Task: estimate the r²SCAN+D3(BJ) result for Br at the B position in Pt$_{2}$B (space group P6$_{3}$/mmc) (1 in every 8 substituted).
Answer: substitution energy 4.29 eV